Q: What does r²SCAN+SOC give for AlGa3Sb2PN (Pm)?
A: The density of states within about 0.4 eV of the Fermi level is 0.092 states/eV per atom and the energy of mixing from Ga3AlSb3N and Ga3AlP3N in the Pmm2 structure is 14.33 meV/atom.

Task: estimate the vdW-DF result for RhTiBaP2 (F222).
Answer: density of states within about 0.4 eV of the Fermi level 0.521 states/eV per atom

Q: What does DFT (r2SCAN) give for Ga2AlN2P (P3m1)?
A: The density of states within about 0.4 eV of the Fermi level is 0.051 states/eV per atom.

Q: What does DFT (r2SCAN) give for Ta4CO3 (Pm-3m)?
A: The density of states within about 0.4 eV of the Fermi level is 0.538 states/eV per atom.

Q: What does r²SCAN+SOC give for Cu2Rh2ScHfSi4 (C222)?
A: The density of states within about 0.4 eV of the Fermi level is 0.499 states/eV per atom.

Q: What does r²SCAN+D3(BJ) give for Ta3Si2 (P4/mbm)?
A: The density of states within about 0.4 eV of the Fermi level is 0.480 states/eV per atom.

Task: estimate the DFT (r2SCAN) result for Sc3Co6CdIn2 (C2/m).
Answer: density of states within about 0.4 eV of the Fermi level 0.654 states/eV per atom

Q: What does DFT (PBEsol) give for RuPdCaSi2 (F222)?
A: The density of states within about 0.4 eV of the Fermi level is 0.401 states/eV per atom and the highest zone-centre vibration of the computed cell is 416.1 cm⁻¹.